Calculated properties

When wurtzite HgSe in No. 186 is calculated with RPA@r2SCAN, the E − E_rocksalt is -116.8 meV atom⁻¹.
When hexagonal TaC in No. 194 (started as wurtzite) is calculated with WC (remark: doubtful: it includes the strain energy of another functional's geometry), the E − E_rocksalt is 207.7 meV atom⁻¹.
When hexagonal ZnSe is calculated with PET-MAD-S 1.6 (machine-learned potential), the E − E_rocksalt is -320.7 meV atom⁻¹.
We ran HSE on zinc blende TiC in No. 216 (remark: doubtful: it includes the strain energy of another functional's geometry) and found that its E − E_rocksalt is 715.9 meV atom⁻¹.
We ran GGA-PBEsol on hexagonal USb in No. 194 (started as NiAs type) and found that its E − E_rocksalt is 73.52 meV atom⁻¹, its Voigt-Reuss-Hill Poisson ratio ν_VRH is 0.319, its longitudinal acoustic velocity (polycrystalline average) is 3.230 km s⁻¹, its polycrystalline transverse sound velocity is 1.665 km s⁻¹ and its Debye temperature from elastic constants is 182.5 K.
When NpP in P63/mmc is calculated with GGA-PBEsol, the E − E_rocksalt is 175.2 meV atom⁻¹, the Voigt-Reuss-Hill Poisson ratio ν_VRH is 0.296, the longitudinal acoustic velocity (polycrystalline average) is 3.684 km s⁻¹, the polycrystalline transverse sound velocity is 1.982 km s⁻¹ and the Debye temperature from elastic constants is 237.8 K.